Simulation summary

Compound, Symmetry, System, Theory, Remark, Result, expt.
zinc blende ZnSe, -, -, r²SCAN+D3(BJ), -, shear modulus (Hill average) 30.95 GPa; Young's modulus (Hill average) 80.73 GPa; energy relative to the wurtzite structure -4.72 meV/atom; Poisson's ratio (Hill average) 0.304; longitudinal speed of sound in a polycrystal 4.516 km/s, "shear modulus = 29 GPa (polycrystal, 298 K), Young's modulus = 70 GPa (polycrystal, CVD), Poisson's ratio = 0.28 (zinc blende), longitudinal speed of sound = 4.27 km/s (298 K)"
CsRbTiCl₆, F4̄3m, -, SevenNet-0 (machine-learned potential), -, shear modulus (Hill average) 3.17 GPa; Young's modulus (Hill average) 8.64 GPa; elastic constant C11 13.23 GPa; elastic constant C12 8.91 GPa; elastic constant C44 4.11 GPa; Poisson's ratio (Hill average) 0.361, -
Cr₅FeSe₃Te₃, P3m1, -, PET-OMat-S (machine-learned potential), -, shear modulus (Hill average) 20.49 GPa; Young's modulus (Hill average) 54.90 GPa; elastic constant C11 92.11 GPa; elastic constant C12 53.68 GPa; elastic constant C13 39.96 GPa; elastic constant C33 71.81 GPa, -
Ga₂Al₃P₂As₃, R3m, -, MACE-MPA-0+D3(BJ) (machine-learned potential), -, shear modulus (Hill average) 38.32 GPa; Young's modulus (Hill average) 100.2 GPa; elastic constant C11 147.0 GPa; elastic constant C12 62.30 GPa; elastic constant C13 51.66 GPa; elastic constant C33 157.7 GPa, -
ordered SnS₀.₅Se₀.₅, R3̄m, -, vdW-DF-cx, -, shear modulus (Hill average) 31.22 GPa; Young's modulus (Hill average) 78.59 GPa; elastic constant C11 95.37 GPa; elastic constant C12 26.85 GPa; elastic constant C13 41.93 GPa; elastic constant C33 76.78 GPa, -
As₂AlNP₂, P3m1, -, MACE-MPA-0 (machine-learned potential), doubtful: it relaxed to a cell whose proportions differ from the given one's by over 8%, shear modulus (Hill average) 10.58 GPa; Young's modulus (Hill average) 29.21 GPa; elastic constant C11 87.63 GPa; elastic constant C12 61.06 GPa; elastic constant C13 11.41 GPa; elastic constant C33 54.76 GPa, -
ordered Mg₀.₇₅Zn₀.₂₅O, P3m1, -, GGA-PBE, -, shear modulus (Hill average) 46.96 GPa; Young's modulus (Hill average) 124.6 GPa; elastic constant C11 188.5 GPa; elastic constant C12 100.4 GPa; elastic constant C13 74.82 GPa, -
SnGe₂O₆, C2, -, rigid-ion Morse (force field), -, shear modulus (Hill average) 13.48 GPa; Young's modulus (Hill average) 27.29 GPa; Poisson's ratio (Hill average) 0.012; longitudinal speed of sound in a polycrystal 2.732 km/s; transverse speed of sound in a polycrystal 1.920 km/s; elastic Debye temperature 236.0 K, -
MoRu, P4/mmm, -, PET-OMat-S (machine-learned potential), -, shear modulus (Hill average) 103.0 GPa; Young's modulus (Hill average) 273.1 GPa; elastic constant C11 433.4 GPa; elastic constant C12 115.3 GPa; elastic constant C13 223.5 GPa; elastic constant C33 358.9 GPa, -
Ti₃V₃Al₂C₄, P3m1, -, SevenNet-l3i5 (machine-learned potential), -, shear modulus (Hill average) 79.86 GPa; Young's modulus (Hill average) 205.1 GPa; elastic constant C11 288.3 GPa; elastic constant C12 109.9 GPa; elastic constant C13 98.64 GPa; elastic constant C33 239.5 GPa, -
InAlAsSb, Pmm2, in the InGaAsSb lattice, PET-OMat-S (machine-learned potential), -, shear modulus (Hill average) 26.20 GPa; Young's modulus (Hill average) 66.44 GPa, -
Rh₂Co₄CuAl₇, Amm2, -, MACE-MPA-0 (machine-learned potential), -, shear modulus (Hill average) 89.50 GPa; Young's modulus (Hill average) 230.9 GPa; Poisson's ratio (Hill average) 0.290; longitudinal speed of sound in a polycrystal 6.752 km/s; transverse speed of sound in a polycrystal 3.673 km/s; elastic Debye temperature 526.9 K, -
MgHgSeTe, P3m1, -, PET-MAD-S 1.6 (machine-learned potential), -, shear modulus (Hill average) 11.64 GPa; Young's modulus (Hill average) 31.84 GPa; elastic constant C11 55.76 GPa; elastic constant C12 33.96 GPa; elastic constant C13 27.27 GPa; elastic constant C33 74.44 GPa, -
fcc Fe, Fm-3m, -, MACE-MPA-0 (machine-learned potential), not the ground state, shear modulus (Hill average) 75.59 GPa; Young's modulus (Hill average) 162.3 GPa; elastic constant C11 113.7 GPa; elastic constant C12 38.24 GPa; elastic constant C44 120.0 GPa; Poisson's ratio (Hill average) 0.073, "Young's modulus = 120 GPa (austenite (fcc), 1185 K, dynamic technique), C11 = 154 GPa (fcc, 1428 K), C12 = 122 GPa (fcc, 1428 K), C44 = 77 GPa (fcc, 1428 K); Fe (Im-3m): shear modulus = 83 GPa (298 K); Fe (bcc, Im-3m): Poisson's ratio = 0.288 (polycrystal)"
In₂Ga₅As₇, P1, -, PET-MAD-S 1.6 (machine-learned potential), -, shear modulus (Hill average) 35.67 GPa; Young's modulus (Hill average) 89.16 GPa; Poisson's ratio (Hill average) 0.250; Vickers hardness (empirical estimate) 5.386 GPa; longitudinal speed of sound in a polycrystal 4.463 km/s; transverse speed of sound in a polycrystal 2.577 km/s, -
antifluorite magnesium plumbide, -, -, AM05, -, shear modulus (Hill average) 24.38 GPa; Young's modulus (Hill average) 61.10 GPa; elastic constant C11 68.80 GPa; elastic constant C12 27.45 GPa; elastic constant C44 27.22 GPa; Poisson's ratio (Hill average) 0.253, "shear modulus = 28.3 GPa, Young's modulus = 68.2 GPa, C11 = 71.7 GPa, C12 = 22.1 GPa, C44 = 30.9 GPa, Poisson's ratio = 0.21"